First-principles data

According to r2SCAN ΔSCF on r2SCAN+rVV10 geometries, a surface Zn atom (bonded to 3 O, and to C of the adsorbate; 1.0 Å below the adsorbate-free surface's top heavy atom) beside intact adsorbed AlEt3 on bare non-crystalline InGaZnO4 (areal coverage of 0.86 per square nanometer) (remark: its lab check passed, but had no case like this; one small patch, and a learned potential made the glass; at best metastable, as a reacted form is lower) has a ΔBE(Zn 2p3/2) vs. the substrate peak of 0.67 eV, a Zn 2p3/2 initial-state shift vs. the substrate line of 0.72 eV and a core-hole screening contribution to the Zn 2p3/2 BE shift relative to the substrate signal of -0.05 eV.
According to r2SCAN ΔSCF on r2SCAN+rVV10 geometries, a surface Zn atom (bonded to 3 O, and to Cl of the adsorbate; 1.3 Å below the adsorbate-free surface's top heavy atom) beside reacted AlMe2Cl (split into C2H6Al (on O) and Cl (on Zn)) on ZnO(0001) (wurtzite, hydroxylated, 5.6 bridging OH/nm²) (areal coverage of 0.92 per square nanometer) (remark: its lab check passed, but had no case like this; the slab has an unscreened polarization field; the slab's own field lowers the top's lines by roughly 0.2 eV against the substrate's; other products may be lower) has a ΔBE(Zn 2p3/2) vs. the substrate peak of 0.44 eV and a Zn 2p3/2 initial-state shift vs. the substrate line of 0.33 eV.